Task: estimate the DFT-HSE06 result for a Ca-on-Ga substitution adjacent to a Cl-on-O substitution in beta-gallium oxide (No. 12) (charge +1, spin 1/2, on the O site with 3 Ga at a mean 1.91 Å and the Ga site with 6 O at a mean 2.00 Å, about C1 symmetry, nucleus: O with 2 Ga at 1.91 to 2.07 Å and 1 Ca at 2.36 Å, with the most spin).
Answer: PAW-sphere p spin population of the atom 0.692 electrons

Q: What does DFT-HSE06 give for an Au-on-Mg substitution in periclase (magnesium oxide) (charge +2, spin 1/2, about D4h symmetry, nucleus: O with 1 Au at 2.02 Å and 5 Mg at 2.15 to 2.26 Å, 2.02 Å from the atom with the most spin, mean of 4 alike)?
A: The PAW-sphere p spin population of the atom is 0.022 electrons.

Q: What does DFT-HSE06 give for a Sb-on-N substitution in wurtzite aluminum nitride (charge -1, spin 1/2, about Cs symmetry, nucleus: N with 4 Al at 1.86 to 1.93 Å, 1.93 Å from the atom with the most spin)?
A: The PAW-sphere p spin population of the atom is 0.017 electrons.

Q: What does DFT-HSE06 give for a C-on-O substitution adjacent to an Y-on-Zr substitution in HZO (No. 7) (polar orthorhombic phase, Hf and Zr in alternate (001) planes, charge 0, spin 1/2, on the O site with 2 Hf and 1 Zr at a mean 2.11 Å, about C1 symmetry, nucleus: O with 2 Zr at 2.03 to 2.11 Å and 1 Hf at 2.24 Å, 2.75 Å from the atom with the most spin) (remark: this charge is never the stable one)?
A: The PAW-sphere p spin population of the atom is 0.015 electrons.

Q: What does DFT-HSE06 give for a Ca-on-Ga substitution adjacent to a Sn-on-Ga substitution in wurtzite gallium nitride (charge +1, spin 1/2, about C1 symmetry, nucleus: N with 3 Ga at 1.95 to 1.99 Å and 1 Ca at 2.24 Å, with the most spin)?
A: The PAW-sphere p spin population of the atom is 0.505 electrons.

Q: What does DFT-HSE06 give for a Hf-on-Zr substitution adjacent to a Mg-on-Zr substitution in monoclinic zirconia (No. 14) (charge -1, spin 1/2, about C1 symmetry, nucleus: O with 3 Zr at 2.03 to 2.18 Å, 2.87 Å from the atom with the most spin) (remark: this charge is never the stable one)?
A: The PAW-sphere p spin population of the atom is 0.026 electrons.

Task: estimate the DFT-HSE06 result for a N-on-O substitution adjacent to a Na-on-Zn substitution in wurtzite zinc oxide (No. 186) (charge -1, spin 1/2, about C3v symmetry, nucleus: O with 4 Zn at 1.96 to 2.01 Å, 3.01 Å from the atom with the most spin, mean of 3 alike).
Answer: PAW-sphere p spin population of the atom 0.020 electrons

Q: What does DFT-HSE06 give for Ga on Si's site next to interstitial Na in α-quartz SiO2 (P3221) (charge +1, spin 1/2, about C1 symmetry, nucleus: O with 1 Si at 1.70 Å and 1 Ga at 1.97 Å, with the most spin) (remark: HSE06, which gave the structure, may spread the hole too far)?
A: The PAW-sphere p spin population of the atom is 0.661 electrons.

Q: What does DFT-HSE06 give for a C-on-O substitution adjacent to a Cu interstitial in α-alumina (charge 0, spin 1/2, about C1 symmetry, nucleus: O with 4 Al at 1.88 to 2.14 Å and 1 Cu at 2.10 Å, 2.1 Å from the atom with the most spin)?
A: The PAW-sphere p spin population of the atom is 0.024 electrons.

Q: What does DFT-HSE06 give for Mn on Ge's site in rutile GeO2 (P42/mnm) (charge -1, spin 2, about D2h symmetry, nucleus: O with 3 Ge at 1.84 to 1.90 Å, 4.4 Å from the atom with the most spin, mean of 2 alike)?
A: The PAW-sphere p spin population of the atom is 0.002 electrons.

Q: What does DFT-HSE06 give for a S-on-O substitution adjacent to an Y-on-Hf substitution in baddeleyite-type hafnium oxide (charge 0, spin 1/2, on the O site with 3 Hf at a mean 2.08 Å, about C1 symmetry, nucleus: O with 3 Hf at 2.11 to 2.24 Å and 1 Y at 2.32 Å, 2.92 Å from the atom with the most spin) (remark: this charge is never the stable one)?
A: The PAW-sphere p spin population of the atom is 0.028 electrons.

Q: What does DFT-HSE06 give for an In-on-Sn substitution adjacent to a N-on-O substitution in rutile tin dioxide (charge +3, spin 1/2, about C1 symmetry, nucleus: O with 1 N at 1.36 Å and 2 Sn at 2.24 Å, 1.36 Å from the atom with the most spin)?
A: The PAW-sphere p spin population of the atom is 0.057 electrons.